* Fe(acac)3 adsorbed on α-cristobalite SiO2(101) with 4.9 single silanols per nm², coverage 0.61 per nm², intact: HSE06-D3//r2SCAN+rVV10 (remark: the same calculation in r2SCAN+rVV10 missed its lab check) adsorption energy (negative if bound) -1.54 eV
* EtSH adsorbed on fluorinated monoclinic HfO2(001), with 7.6 bridging F per nm², coverage 0.95 per nm², intact: RPA@PBEsol//r2SCAN+rVV10 (remark: not checked against measurements; one of several forms of this termination; the surface is metastable, as it has a lower form) adsorption energy (negative if bound) -1.03 eV
* PH3 adsorbed on hydroxylated α-Al2O3(0001), with 15.3 bridging OH per nm², coverage 0.73 per nm², intact: HSE06-D3//r2SCAN+rVV10 (remark: not checked against measurements) adsorption energy (negative if bound) -0.38 eV
* CH$_3$ adsorbed on Si(100)-(2×1) with one OH and one H per dimer, all OH on the same side of the row, molecular adsorption, coverage 0.85 nm⁻²: rev-vdW-DF2//r2SCAN+rVV10 (remark: not checked against measurements; a self-trapped state could be lower; the gap nearly closes, so it's sensitive to the cell and method; at best metastable, as a reacted form is lower in r2SCAN+rVV10; a bond of the surface opens) adsorption energy (negative if bound) -1.27 eV
* O$_2$ on CH$_2$CHCHCH$_2$-precovered Ru(0001) (2.0 CH$_2$CHCHCH$_2$/nm²), in-plane cell area 1.02 nm²: r2SCAN+rVV10//rev-vdW-DF2 (remark: the same calculation in rev-vdW-DF2 missed its lab check on clean surfaces; an adsorbed state may be short-lived) adsorption energy (negative if bound) -2.23 eV
* MoCl$_5$ adsorbed on H-precovered Mo(321) with 10.8 H atoms per nm², in-plane cell area 1.11 nm²: optB88-vdW//rev-vdW-DF2 (remark: the same calculation in rev-vdW-DF2 missed its lab check on clean surfaces; the layer rearranges into a higher form than its reference, and a lower one may exist; it may split as it lands) adsorption energy (negative if bound) -4.65 eV